DFT results

At the MS-B86bl level, AlAu₃Ge₄Sr₂ in P-4m2 ([001] axis strained uniaxially by +0.8%) shows a theoretical band gap of 0.00 eV.